compound, space group, theory, DOS(E_F) [per eV per atom]
Nb12PtIn3, No. 47, r2SCAN meta-GGA, 1.14
Cs2CrBr2Cl4, No. 69, r2SCAN+U+rVV10, 0.65